{"formula": "tetragonal barium titanium oxide", "case": "iridium at the titanium position (Ir(Ti)), chemical potentials referenced to the elemental phases", "xc": "HSE06", "remark": "the perfect host is probably unstable at 0 K; a hybrid suits this metal reservoir poorly; not checked against measurements", "defect formation energy at the valence band maximum (q = -1) [eV]": 9.65}
{"formula": "acidic hydrolytic cleavage of the Ge-Ge linkage in the Ge cluster model GeH(OH)2-GeH3 with aqueous H3O⁺", "case": "1 M etchant, 3 more waters treated explicitly, associative channel, distinct from the lowest-lying path found", "xc": "ωB97M-V/C-PCM//B3LYP-D4", "remark": "this method missed its lab check; probably too high, as the hydronium must stay beside the bond; ωB97M-V's barriers for Ge and SiGe are far above those from measured etch rates", "maximum Gibbs energy rise from the reactants or any minimum to a later transition state at 25 °C [kJ mol⁻¹]": 212.4}
{"formula": "surface reaction HCHO(ad) → CH2(ad) + O(ad) on ethylbenzene-modified Ru(0001) (1.3 molecules nm⁻²)", "case": "1.59 nm² cell, PhEt: ethylbenzene", "xc": "RPBE//rev-vdW-DF2", "remark": "not checked against measurements", "ΔE_rxn (species adsorbed separately) [eV]": -1.06}
{"formula": "a-Al2O3/SnO(001) heterostructure", "case": "O atom (bonded to 1 H at 0.98 Å and 2 Al at 1.78 to 1.94 Å; bonded to the added H; 1.1 Å into the amorphous Al2O3 from the interface) at a regular Sn-Al bond with added H (charge +1; 0.3 Å into the SnO from the interface) in a stack", "xc": "r2SCAN ΔSCF on HSE06+D3(BJ) geometries", "remark": "atoms' shifts narrowly missed their lab check; one small model of the interface; the passivant doesn't stay bonded at the defect; the named bond stays whole, and another breaks; includes this model's interface dipole", "shift in the oxygen 1s core-electron binding energy from its mean inside the pristine SnO [eV]": 3.62}
{"formula": "monoclinic ZrO2", "sg": "P21/c", "case": "Ca on Zr's site next to F on O's site, charge 0, spin 1/2, on the O site with 3 Zr at a mean 2.09 Å, about C1 symmetry, nucleus: Zr with 7 O at 2.05 to 2.30 Å, 4.03 Å from the atom with the most spin", "xc": "DD-PBE0 on HSE06 geometries", "remark": "this charge is never the stable one; the sign means little, as η is near 1", "e²qQ/h (⁹¹Zr) [MHz]": 25.1}
{"formula": "gaseous Cu(O2CH)", "case": "name: (formato)copper", "xc": "G0W0@ωB97X-D3(BJ)//ωB97X-D3(BJ)", "remark": "not checked against measurements", "electron binding energy of occupied level 7, numbered downward from the highest with degenerate levels taken together [eV]": 11.7, "electron binding energy of occupied level 8, numbered downward from the highest with degenerate levels taken together [eV]": 14.7, "electron binding energy of occupied level 9, numbered downward from the highest with degenerate levels taken together [eV]": 15.5, "electron binding energy of occupied level 10, numbered downward from the highest with degenerate levels taken together [eV]": 16.3, "electron binding energy of occupied level 11, numbered downward from the highest with degenerate levels taken together [eV]": 19.6, "electron binding energy of occupied level 12, numbered downward from the highest with degenerate levels taken together [eV]": 29.8}
{"formula": "HCOOH adsorbed on bare β-Si3N4(0001)", "case": "coverage 0.67 per nm², intact", "xc": "HSE06-D3//r2SCAN+rVV10", "remark": "not checked against measurements; the surface is metastable, as it has a lower form; at best metastable, as a reacted form is lower in r2SCAN+rVV10", "adsorbate binding energy Eb (more negative = stronger binding) [eV]": -2.84}
{"formula": "magnesium aluminum oxide spinel", "case": "gold interstitial (Au(i))", "xc": "r2SCAN with HSE06 band edges", "remark": "a lower state may be missing; a charge may not be stable; the carriers may be the host's own", "highest stable charge state [e]": 5}
{"formula": "the gas-phase protolysis IrF6 + PH3 → Ir(PH2)F5 + HF", "xc": "PBE0-D3(BJ)//ωB97X-D3(BJ)", "remark": "the same calculation in ωB97M-V missed its lab check on activation energies; strong spin-orbit coupling is left out", "enthalpy of TS 2 of 2 at 298 K relative to the separated reactants, quartet surface [kJ mol⁻¹]": 33.1}
{"formula": "monoclinic HfO2", "sg": "P21/c", "case": "N on O's site next to interstitial Li, charge 0, on the O site with 4 Hf at 2.14 to 2.25 Å, atom: N with 1 Li at 2.09 Å, 4 Hf at 2.14 to 2.22 Å and 3 O at 2.61 to 2.68 Å, part of the defect", "xc": "r2SCAN ΔSCF", "remark": "such values missed their lab check", "N 1s core-level shift with respect to N_O in the -1 charge state [eV]": 0.36, "initial-state component of the N 1s XPS chemical shift, referenced to nitrogen substituting for oxygen in the -1 charge state [eV]": 0.39, "final-state contribution to the N 1s core-level shift relative to N on the O site in charge state -1 [eV]": -0.03}
{"formula": "host O atom near the a-SiO2/β-Ga2O3(-201) interface", "case": "0.4 Å into the amorphous SiO2 from interface 1, total charge +1, reaction: O-H → H on another O, sought towards the channel's middle", "xc": "HSE06", "remark": "one path at one site in one model; not checked against measurements", "reverse activation energy [eV]": 0.45}
{"formula": "gaseous GaHMe", "case": "name: hydrido(methyl)gallium", "xc": "binary-encounter-Bethe (BEB) theory on G0W0 levels//ωB97X-D3(BJ)", "remark": "this method missed its lab check", "maximum total EI cross section [Å²]": 7.35}
{"formula": "HfSiO4", "sg": "I41/amd", "case": "La on Hf's site next to interstitial H, charge +1, spin 1/2, about C1 symmetry, nucleus: La with 8 O at 2.24 to 2.50 Å and 1 H at 2.64 Å, part of the defect, 4.79 Å from the atom with the most spin", "xc": "r2SCAN on HSE06 geometries", "remark": "the defect's images may have set the spin's place", "integrated spin magnetization in the atom's Voronoi volume [electrons]": 0.006}
{"formula": "isolated Bi adatom on Rh(111)", "case": "without surface reaction", "xc": "RPBE", "remark": "the same calculation in r2SCAN+rVV10 missed its lab check", "single-atom adsorption strength relative to the gas-phase atom (higher = more strongly bound) [eV]": 3.63}
{"formula": "amorphous In-Ga-Zn oxide (In:Ga:Zn = 1:2:1)", "case": "O atom (bonded to 1 In and 2 Ga; 3.01 Å from the defect) at an O vacancy holding two H (charge +2; as one H on metal and a hydroxyl; the missing O was bonded to 1 In, 1 Ga and 1 Zn; nearest metals Zn at 1.9 Å, Ga at 2.1 Å, In at 2.9 Å, Ga at 3.3 Å and Ga at 3.3 Å)", "xc": "r²SCAN", "remark": "such values missed their lab check; a learned potential made the glass", "oxygen-17 quadrupolar coupling C_Q [MHz]": 6.27, "ηQ": 0.15}
{"formula": "cubic Y2O3", "sg": "Ia-3", "case": "Ti on Y's site, charge +2, spin 1/2, on the Y site with 6 O at a mean 2.28 Å, about C1 symmetry, nucleus: Ti with 5 O at 1.85 to 2.13 Å, part of the defect, 2.93 Å from the atom with the most spin", "xc": "PBEsol on HSE06 geometries", "remark": "transition-metal guests' couplings missed their lab check", "⁴⁷Ti isotropic hyperfine coupling constant [MHz]": 0.49, "A_dip(⁴⁷Ti) (A∥ = A_iso + 2A_dip) [MHz]": 0.06}
{"formula": "V single atom on a free-standing 1H-WS2 monolayer with a single O-for-S substitution in the top S layer", "case": "adsorbed state reached from the upper face, periodic substrate layer of 81 atoms", "xc": "HSE06+rVV10 on r2SCAN+rVV10 geometries", "HOMO energy relative to the vacuum level on the atom's side [eV]": -5.07, "E_LUMO − E_vac (atom side) [eV]": -3.62}
{"formula": "Os2Al3", "sg": "I4/mmm", "case": "free-standing 1.1 nm thick (110) film, 5 atomic layers", "xc": "PBEsol on rescaled r2SCAN geometries", "remark": "this method missed its lab check on elements' work functions", "WF [eV]": 4.89}
{"formula": "amorphous Ga-Zn oxide (Ga:Zn = 1:1)", "case": "O atom (neighbours Ga at 1.81 Å (which has 4 O), Zn at 1.85 Å (4 O), Zn at 1.91 Å (4 O)), defect-free, quenched sample 8, 1 eV broadening, energy scale calibrated to ZnO's measured peak", "xc": "r2SCAN with half a core hole", "remark": "not checked against measurements; a learned potential made the glass", "O K-edge XAS peak cross-section (1st of 3 peaks) [Mb]": 1.14, "O K-edge absorption cross section at the 2nd of 3 peaks [Mb]": 0.77, "σ_peak (O K-edge XAS, peak 3 of 3) [Mb]": 0.62}
{"formula": "HfZrO4", "sg": "P-1", "case": "interstitial F, an ordered alloy", "xc": "r²SCAN", "remark": "a lower state may be missing; the spin is unsure; the guest may have taken a host atom's site", "number of unpaired electrons per defect of charge +3": 0.0, "number of unpaired electrons per defect of charge +2": 1, "number of unpaired electrons per defect of charge +1": 0.0, "local magnetic moment on the F atom in charge state +2, within its PAW sphere [Bohr magnetons]": 0.00}
{"formula": "gaseous SiBr(NMe2)3", "case": "name: bromotris(dimethylamino)silane", "xc": "binary-encounter-Bethe (BEB) theory on G0W0 levels//ωB97X-D3(BJ)", "remark": "not checked against measurements", "electron ionization (EI) cross-section peak energy [eV]": 70}
{"formula": "elementary step Co(CO)3(NO)* ⟶ Co(CO)2(NO)* + CO* on CoSi2(111) (Si termination) precovered with 5.4 CH3/nm²", "case": "in-plane cell area 1.12 nm²", "xc": "harmonic transition-state theory on optB88-vdW//rev-vdW-DF2", "remark": "the same calculation in rev-vdW-DF2 missed its lab check on clean surfaces' barriers; the surface itself rearranges; any barrier to entering the layer is left out; may be too fast, as any rise to the separated fragments isn't counted", "log10 γ (reaction probability per gas-phase collision with the surface, no blocking by the layer, 300 °C)": -2.2}
{"formula": "SiH3SiH2SiH2 adsorbed on silicon-terminated PtSi(011) (lattice axes b < a < c) with a precoverage of 6.3 Cl per nm²", "case": "in-plane cell area 1.58 nm²", "xc": "r2SCAN+rVV10//rev-vdW-DF2", "remark": "the same calculation in rev-vdW-DF2 missed its lab check on clean surfaces", "E_form using SiH4 gas and H2 gas as references [eV]": -0.02, "adsorption energy relative to that on the clean surface (positive = destabilized) [eV]": 1.17}
{"formula": "SiO2(101) (α-cristobalite, 4.9 single silanols/nm²)", "case": "band of the twist of CH2 bonded to C and Ru (mixed with the rock of CH2 bonded to C and Ru; 2 modes per cell) at the reacting site after the step O-H* + Ru(EtCp)(dmpd) → O-Ru(dmpd)* + EtCpH (dmpd = 2,4-dimethylpentadienyl), in-plane cell area of 1.6 nm²", "xc": "rev-vdW-DF2", "remark": "not checked against measurements; the product may have lower forms", "IIR per cell (E ⊥ surface) [km/mol]": 2.6}
{"formula": "porous organosilicate glass (SiCOH) with two methyl groups to three Si (modelled as Si27C18O45H54)", "case": "reaction Si-CH3 + H2S → Si-SH + CH4 of one molecule with one Si-CH3 bond, at one 1.84 Å bond picked as typical, with the attacked Si bonded to O at 1.62, O at 1.62, O at 1.64 and C at 1.84 Å, and the leaving C to H at 1.09, H at 1.09, H at 1.10 and Si at 1.84 Å at angles of 111°, 111° and 111° to the bond, with the molecule beside it, before it reacts", "xc": "r2SCAN+rVV10", "remark": "the glass is a bond-switching model", "Si(attacked)–C(leaving) distance [Å]": 1.84, "distance between the attacked Si and the S of the molecule [Å]": 4.29, "S–H distance (S from the molecule, H the transferred atom) [Å]": 1.35, "distance between the leaving C and the transferred H [Å]": 3.32}
{"formula": "Si0.5Ge0.5(100) p(2×2) buckled-dimer surface with 0.8 O atoms nm⁻² adsorbed on the initially clean surface", "case": "removal of one surface atom as Si(g), surface area of 1.23 nm² per cell", "xc": "RPBE//r2SCAN+rVV10", "remark": "not checked against measurements; a rebuilt layer, which a real surface needn't reach; an upper bound; one random arrangement of the alloy", "minimum removal energy over the sites sampled, any ligands coming from the surface [eV]": 4.58}
{"formula": "3C-carborundum", "case": "boron–carbon complex (B(Si)–C(Si)), 3C polytype, charge +1, Cs symmetry, local vibrational mode: the 3rd highest of 6, mostly of atoms other than the defect's C and B, in a phonon gap", "xc": "r²SCAN", "remark": "the structure may be metastable in r2SCAN", "squared amplitude of the normalized mass-weighted eigenvector on a C atom close to the defect": 0.30, "fraction of the mode's kinetic energy on one C atom 1.63 Å from the defect C (larger fraction of 2 such atoms)": 0.22, "mode localisation by kinetic energy fraction on the more weakly participating of 2 C neighbours 1.63 Å from the defect's C": 0.13, "fraction of the mode's kinetic energy on one C atom 1.50 Å from the defect C atom": 0.03}
{"formula": "amorphous In-Zn-O with In:Zn = 1:1", "case": "In atom (bonded to 5 O and 1 H; to 6 O without the defect; 1.99 Å from the defect) at an O vacancy holding two H (charge +2; as one H on metal and a hydroxyl; the missing O was bonded to 3 In; nearest metals In at 1.9 Å, In at 2.3 Å, In at 2.7 Å, Zn at 3.3 Å and Zn at 3.4 Å)", "xc": "r²SCAN", "remark": "not checked against measurements; a learned potential made the glass; includes a lasting rearrangement of the glass; without the cell's charged background, about 0.2 eV higher per unit of positive charge; with the core hole its sign may differ", "In 1s BE shift (initial state only) vs. mean In BE of the defect-free film [eV]": -0.03, "In 1s binding energy shift without final-state effects, relative to the same atom in the absence of the defect [eV]": 0.14}
{"formula": "nickel (Ni)", "sg": "Fm-3m, #225", "case": "(7 -1 1) facet, stepped surface with (100) terraces, unreconstructed", "xc": "r2SCAN+rVV10 on rescaled PBEsol geometries", "remark": "not checked against measurements", "surface energy σ [J/m^2]": 2.93}
{"formula": "moly disilicide (MoSi2)", "sg": "I4/mmm, #139", "case": "Cr(i) diffusion", "xc": "r²SCAN", "Cr magnetic moment at the saddle point [Bohr magnetons]": 0.94, "transition-state relaxation volume [Å^3]": 21.0, "nearest chromium-silicon distance at the transition state [Å]": 2.04, "nearest chromium-molybdenum distance at the transition state [Å]": 2.40}
{"formula": "aqueous equilibrium [Hf(OH)4(H2O)2] + H3P2O7⁻ + H⁺ ⇌ [Hf(H2P2O7)(OH)2(H2O)4]", "case": "ligand, in any protonation state: pyrophosphate", "xc": "r2SCAN-D4/SMD//B3LYP-D4 with 12 explicit outer waters", "remark": "not checked against measurements, and ωB97M-V/SMD's mean absolute error on binding constants is 2.5 log units; a species often fell apart among outer waters", "logarithm of the equilibrium constant (log_10 K) at 25 °C": 9.7}
{"formula": "4H-SiC (space group P6₃mc) in which Ti replaces 2.78% of the C atoms (1.3×10²¹ cm⁻³)", "case": "periodic supercell, dopant charge state q = 0, k site next to 4 Si, undoped r2SCAN cell parameters, site point group Cs, SOC not included", "xc": "HSE06 on r2SCAN geometries", "remark": "not checked against measurements", "free-carrier-to-dopant ratio n_free/N_dop (carriers in host bands)": 0.00, "calculated EC − EV of the undoped host [eV]": 3.137}